Task: estimate the r²SCAN+U result for Ba2 Ni1 O6 Pu1 in #225.
Answer: electron occupation of the 5p subshell per barium atom 5.9, centre of gravity of the occupied Ba 5p states with respect to the top of the valence band -11.37 eV, electron occupation of the 3d subshell per nickel atom 8.2, centre of gravity of the occupied Ni 3d states with respect to the top of the valence band -3.25 eV, electron occupation of the 6d subshell per plutonium atom 1.8 and centre of gravity of the occupied Pu 6d states with respect to the top of the valence band -3.86 eV

Q: What does DFT-r2SCAN give for Ba3 In3 Mg1 in #12?
A: The electron occupation of the 5p subshell per barium atom is 6.0, the barium 5p band centre (filled states only, Fermi level at zero) is -14.14 eV, the electron occupation of the 5s subshell per indium atom is 1.5, the indium 5s band centre (filled states only, Fermi level at zero) is -5.18 eV, the electron occupation of the 5p subshell per indium atom is 3.0 and the indium 5p band centre (filled states only, Fermi level at zero) is -1.24 eV.

Task: estimate the r²SCAN+rVV10 result for C10H14O5 in #9.
Answer: electron occupation of the 2p subshell per carbon atom 2.6, centre of gravity of the occupied C 2p states with respect to the top of the valence band -4.65 eV, electron occupation of the 1s subshell per hydrogen atom 0.7, centre of gravity of the occupied H 1s states with respect to the top of the valence band -4.48 eV, electron occupation of the 2p subshell per oxygen atom 4.4 and centre of gravity of the occupied O 2p states with respect to the top of the valence band -3.47 eV

Task: estimate the r²SCAN+rVV10 result for Pa1 Sc1 Se4 Tl2 in #10.
Answer: electron occupation of the 6s subshell per thallium atom 1.9, thallium 6s band centre (filled states only, Fermi level at zero) -6.09 eV, electron occupation of the 6p subshell per thallium atom 1.0, electron occupation of the 3d subshell per scandium atom 1.7, electron occupation of the 6d subshell per protactinium atom 2.6 and electron occupation of the 5f subshell per protactinium atom 1.8

Q: What does r²SCAN+U+rVV10 give for TlMgMnCl6 in P-3?
A: The electron occupation of the 6s subshell per thallium atom is 1.5, the centre of gravity of the occupied Tl 6s states with respect to the top of the valence band is -3.89 eV, the electron occupation of the 6p subshell per thallium atom is 1.0, the electron occupation of the 3d subshell per manganese atom is 5.2, the centre of gravity of the occupied Mn 3d states with respect to the top of the valence band is -2.74 eV and the electron occupation of the 3p subshell per chlorine atom is 5.6.

Q: What does DFT-r2SCAN give for Ag1 Rh2 Sn4 in #166?
A: The electron occupation of the 4d subshell per rhodium atom is 8.5, the rhodium 4d band centre (filled states only, Fermi level at zero) is -2.57 eV, the electron occupation of the 4d subshell per silver atom is 9.8, the silver 4d band centre (filled states only, Fermi level at zero) is -5.04 eV, the electron occupation of the 5s subshell per tin atom is 1.4 and the tin 5s band centre (filled states only, Fermi level at zero) is -7.53 eV.

Q: What does r²SCAN+U give for Ba2FeNbO6 in P63/mmc?
A: The electron occupation of the 5p subshell per barium atom is 5.9, the centre of gravity of the occupied Ba 5p states with respect to the top of the valence band is -11.02 eV, the electron occupation of the 3d subshell per iron atom is 5.7, the centre of gravity of the occupied Fe 3d states with respect to the top of the valence band is -5.61 eV, the electron occupation of the 4d subshell per niobium atom is 2.6 and the centre of gravity of the occupied Nb 4d states with respect to the top of the valence band is -4.25 eV.

Task: estimate the DFT-r2SCAN result for KNbMoO6 in P3.
Answer: electron occupation of the 2p subshell per oxygen atom 4.8 and centre of gravity of the occupied O 2p states with respect to the top of the valence band -1.74 eV

Q: What does DFT-r2SCAN give for lanthanum orthoarsenate in #88?
A: The electron occupation of the 4p subshell per arsenic atom is 1.2, the centre of gravity of the occupied As 4p states with respect to the top of the valence band is -4.35 eV, the electron occupation of the 2p subshell per oxygen atom is 4.9 and the centre of gravity of the occupied O 2p states with respect to the top of the valence band is -1.95 eV.

Q: What does r²SCAN+rVV10 give for C16H14N2O10 in #2?
A: The electron occupation of the 2p subshell per carbon atom is 2.5, the centre of gravity of the occupied C 2p states with respect to the top of the valence band is -5.24 eV, the electron occupation of the 1s subshell per hydrogen atom is 0.5, the centre of gravity of the occupied H 1s states with respect to the top of the valence band is -6.81 eV, the electron occupation of the 2p subshell per oxygen atom is 4.7 and the centre of gravity of the occupied O 2p states with respect to the top of the valence band is -4.39 eV.

Task: estimate the r²SCAN+rVV10 result for I6 K3 Na2 Rb1 in #12.
Answer: electron occupation of the 4p subshell per rubidium atom 6.0, centre of gravity of the occupied Rb 4p states with respect to the top of the valence band -9.33 eV, electron occupation of the 3p subshell per potassium atom 6.0, centre of gravity of the occupied K 3p states with respect to the top of the valence band -12.38 eV, electron occupation of the 5p subshell per iodine atom 5.7 and centre of gravity of the occupied I 5p states with respect to the top of the valence band -0.68 eV

Q: What does r²SCAN+rVV10 give for C16H23N3O6 in P1?
A: The electron occupation of the 2p subshell per nitrogen atom is 3.5 and the centre of gravity of the occupied N 2p states with respect to the top of the valence band is -5.53 eV.

Task: estimate the DFT-r2SCAN result for In5 La2 Ni4 in #69.
Answer: electron occupation of the 5d subshell per lanthanum atom 2.1, lanthanum 5d band centre (filled states only, Fermi level at zero) -2.13 eV, electron occupation of the 4f subshell per lanthanum atom 0.2, lanthanum 4f band centre (filled states only, Fermi level at zero) -1.39 eV, electron occupation of the 3d subshell per nickel atom 8.9 and nickel 3d band centre (filled states only, Fermi level at zero) -1.62 eV

Q: What does DFT-r2SCAN give for Mg6 Pd5 Sn1 in #71?
A: The electron occupation of the 4d subshell per palladium atom is 9.6, the palladium 4d band centre (filled states only, Fermi level at zero) is -3.10 eV, the electron occupation of the 5s subshell per tin atom is 1.7, the tin 5s band centre (filled states only, Fermi level at zero) is -7.66 eV, the electron occupation of the 5p subshell per tin atom is 3.8 and the tin 5p band centre (filled states only, Fermi level at zero) is -3.19 eV.

Q: What does DFT-r2SCAN give for CaEu(OH)2Cl2 in P3m1?
A: The electron occupation of the 1s subshell per hydrogen atom is 0.3, the centre of gravity of the occupied H 1s states with respect to the top of the valence band is -9.12 eV, the electron occupation of the 3p subshell per chlorine atom is 5.6 and the centre of gravity of the occupied Cl 3p states with respect to the top of the valence band is -5.98 eV.

Task: estimate the r²SCAN+rVV10 result for Ag2 Cl6 Cs1 In1 in #146.
Answer: electron occupation of the 5p subshell per indium atom 1.4, electron occupation of the 3p subshell per chlorine atom 5.5 and centre of gravity of the occupied Cl 3p states with respect to the top of the valence band -2.72 eV